crystal & symmetry & case & experiment & theory & remark & surface energy [J m⁻²] \\
\hline
CdS (10-10) & P6$_{3}$/mmc, no. 194 & d$_{slab}$ = 6.6 Å & - & DFT (r2SCAN) & - & 0.5 \\
HfVN$_{2}$ (11-20) & P-6m2, no. 187 & d$_{slab}$ = 4.4 Å & - & DFT (PBE) & doubtful: it includes the strain energy of another functional's geometry & 2.1 \\
FeMo$_{2}$ (11-20) & P-3m1, no. 164 & d$_{slab}$ = 8.7 Å & - & PW91 & doubtful: it includes the strain energy of another functional's geometry & 2.6 \\
GaAlAsSb (11-20) & P3m1, no. 156 & d$_{slab}$ = 6.3 Å & - & SevenNet-0 (machine-learned potential) & - & 0.4 \\
Mn2AlAs & P21 & (100) surface, 4.7 Å film & - & DFT (r2SCAN) & doubtful: it includes the strain energy of another functional's geometry & 1.0 \\
B27 TiSi (100) & - & d$_{slab}$ = 6.5 Å & - & DFT (r2SCAN) & - & 2.4 \\
TlGaAlP3 & Imm2 & (010) surface, 4.0 Å film & - & DFT (PBE) & - & 0.5 \\
MoRuN$_{2}$ (11-20) & P6$_{3}$/mmc, no. 194 & d$_{slab}$ = 7.1 Å & - & DFT (PBEsol) & - & 2.0 \\
chalcopyrite CuTlSe$_{2}$ (110) & - & d$_{slab}$ = 6.2 Å & - & DFT-LDA & doubtful: it includes the strain energy of another functional's geometry & 0.5 \\
Pd$_{2}$Au$_{3}$Ag (100) & C2/m, no. 12 & d$_{slab}$ = 4.6 Å & - & SevenNet-0 (machine-learned potential) & - & 1.0 \\
WMo$_{6}$ (001) & C2/m, no. 12 & d$_{slab}$ = 5.2 Å & - & RPBE & doubtful: it includes the strain energy of another functional's geometry & 3.1 \\
CdHgTe2 & P3m1 & (11-20) surface, 4.6 Å film & - & rSCAN & doubtful: it includes the strain energy of another functional's geometry & 0.2 \\
TaVN2 & Imm2 & (100) surface, 7.2 Å film & - & DFT (PBE) & - & 3.0 \\
zinc-blende GaAs & F-43m & (110) surface, 4.1 Å film & surface energy = 0.86 J/m² (zinc-blende, (110) face) & DFT (PBE) & - & 0.4 \\
B20 MnSi (001) & - & d$_{slab}$ = 4.5 Å & - & AM05 & doubtful: it includes the strain energy of another functional's geometry & 2.6 \\
CsCl-type FeAl (110) & - & d$_{slab}$ = 16.3 Å & - & PET-OMat-S (machine-learned potential) & - & 1.9 \\